beryllium gallium aluminum telluride BeGaAlTe4 (I-4, tetragonal), +1.6% biaxial strain in the (001) plane, other dimensions held
functional: GW (G0W0 from PBEsol)
calculated E_g (direct): 2.510 eV

TiPtAu (I4mm)
functional: DFT-r2SCAN
cell volume per atom: 16.3 Å³/atom

Ba4MgZn3Ge4 (I-42m)
functional: DFT-HSE06
formation energy: -0.53 eV atom⁻¹

lithium strontium arsenide LiSrAs (P4/nmm, tetragonal)
functional: DFT-HSE06
calculated energy band gap: 1.48 eV

titanium gallium nitride Ti3GaN (P4/mbm, tetragonal)
functional: DFT-HSE06
calculated energy band gap: 0.00 eV

Mg2Zr3Cu intermetallic (P4/mmm, tetragonal)
functional: DFT-r2SCAN
formation energy: 0.03 eV atom⁻¹

SrNiLiGa intermetallic (R3m, rhombohedral)
functional: DFT-r2SCAN
remark: without LO-TO splitting
top zone-centre optical mode: 413 1/cm

beryllium cadmium oxide BeCd2O3 (Imm2, orthorhombic), on the lattice of BeMg2O3
functional: DFT-HSE06
calculated energy band gap: 2.25 eV

Ti5MoCo4 intermetallic (P4/mmm, tetragonal), +1.5% biaxial strain in the (110) plane, other dimensions held
functional: r2SCAN+rVV10
calculated energy band gap: 0.00 eV

potassium sodium thorium sulfide K2Na2ThS4 (C2/m, monoclinic)
functional: DFT-PBEsol
lowest ω_opt(Γ) (< 0 if imaginary): 82.18 1/cm
⟨ε_∞⟩: 3.793
directionally averaged long-wavelength refractive index: 1.948

lanthanum niobium germanide LaNbGe (P4/nmm, tetragonal)
functional: DFT-r2SCAN
density of states N(E) averaged over approximately E_F ± 0.2 eV: 0.727 states/eV per atom
direction-averaged ω_p: 2.759 eV
Drude ħω_p (ab-plane component): 3.045 eV
ħω_p,c: 2.071 eV
product of resistivity and electron mean free path, averaged over directions: 21.69 10⁻¹⁶ Ω m²
product of resistivity and electron mean free path in the ab plane: 18.30 10⁻¹⁶ Ω m²

tantalum ruthenium silicide TaRu5Si4 (P4/mmm, tetragonal)
functional: WC
density of states N(E) averaged over approximately E_F ± 0.2 eV: 0.376 states/eV per atom

mercury lead selenide HgPb3Se4 (P-43m, cubic)
functional: DFT-r2SCAN
cell volume per atom: 37.3 Å³/atom

GaVO4 (gallium vanadate) (F-43m, cubic), on the lattice of AlVO4
functional: DFT-r2SCAN
remark: without LO-TO splitting
top zone-centre optical mode: 1132 1/cm

Ta4Ti4SiGe3 (Amm2, orthorhombic), +2.4% biaxial strain in the (100) plane, other dimensions held
functional: HSE03
density of states N(E) averaged over approximately E_F ± 0.4 eV: 0.485 states/eV per atom
strain energy: 24.45 meV/atom
average in-plane stress (tensile positive): 9.118 GPa

Zn3PI3 (Pm)
functional: DFT-HSE06
calculated E_g (direct): 3.019 eV